Computed values

1. Si: silicon with 3 B, 1 N and 1 H added, and 3 Si removed, in charge state −2, structure 2f280d: PBEsol energy from the start -0.37 eV
2. HfO2: monoclinic HfO2 with 2 Ti and 2 H added, and 2 Hf removed, structure 3f9179: PBEsol energy from the start -0.79 eV
3. ZrO2: monoclinic ZrO2 with 1 N, 1 Ti and 1 H added, and 1 Zr removed, in charge state −2, structure 3d5efc: PBEsol energy from the start -2.06 eV
4. SiC: 4H-SiC with 2 C and 1 O added, and 1 Si removed, structure 2cdd54: PBEsol energy from the start -5.05 eV
5. SiO2: α-quartz with 1 O, 1 P and 3 H added, and 1 Si removed, in charge state +1, structure b2ddd7: PBEsol energy from the start -1.37 eV
6. MgO: MgO with 1 B, 1 O and 2 H added, and 2 Mg removed, in charge state −1, structure f7046f: PBEsol energy from the start 0.43 eV
7. Ge: germanium with 1 B, 1 Sn and 2 H added, and 3 Ge removed, in charge state −1, structure 0f107a: PBEsol energy from the start -0.79 eV
8. Cu(111) + 1 Cl + 2 O + 1 H (structure 774544): PBEsol energy from the start -0.78 eV
9. AlN: AlN with 1 Ge, 1 O and 1 H added, and 1 Al and 2 N removed, structure b296d1: PBEsol energy from the start -1.50 eV
10. single-layer MoS2 after addition of 2 C and 2 H and removal of 2 S (structure 298352): PBEsol energy from the start -0.12 eV
11. TiN: the TiN(001) surface with 1 Cl and 2 O added, and 1 N removed, structure 7060d8: PBEsol energy from the start -4.06 eV